First-principles data

We ran HISS on Cl on O's site in amorphous In-Ga-Zn oxide (In:Ga:Zn = 10:1:1) (remark: a learned potential made the glass; not checked against measurements; the sites that gave a value needn't be typical) and found that its standard deviation over sites of the reaction energy of filling the O vacancy (from ½Cl2, charge 0 when empty and +1 when filled, Fermi level at the conduction band minimum) is 1.08 eV and its standard deviation over sites of the reaction energy of filling the O vacancy (from ½Cl2, charge +2 when empty and +1 when filled, Fermi level at the conduction band minimum) is 0.19 eV.
We ran DFT-HSE06 on chlorine substituting for oxygen in amorphous indium zinc oxide with In:Zn = 5:1 (remark: a learned potential made the glass; not checked against measurements; the sites that gave a value needn't be typical) and found that its standard deviation over sites of the reaction energy of filling the O vacancy (from ½Cl2, charge +2 when empty and +1 when filled, Fermi level at the conduction band minimum) is 0.40 eV and its standard deviation over sites of the reaction energy of filling the O vacancy (from ½Cl2, charge 0 when empty and +1 when filled, Fermi level at the conduction band minimum) is 0.80 eV.
We ran DFT-r2SCAN on F on O's site in amorphous In-Ga oxide (In:Ga = 1:2) (remark: a learned potential made the glass; not checked against measurements) and found that its standard deviation over sites of the reaction energy of filling the O vacancy (from ½F2, charge 0 when empty and +1 when filled, Fermi level at the conduction band minimum) is 0.50 eV and its standard deviation over sites of the reaction energy of filling the O vacancy (from ½F2, charge +2 when empty and +1 when filled, Fermi level at the conduction band minimum) is 0.63 eV.
We ran HSE06 (relaxed in HSE06) on nitrogen substituting for oxygen in amorphous indium zinc oxide with In:Zn = 2:1 (remark: a learned potential made the glass; not checked against measurements, and a related check on crystals missed; the sites that gave a value needn't be typical) and found that its standard deviation over sites of the reaction energy of filling the O vacancy (from ½N2, charge 0 when empty and -1 when filled, Fermi level at the conduction band minimum) is 0.61 eV.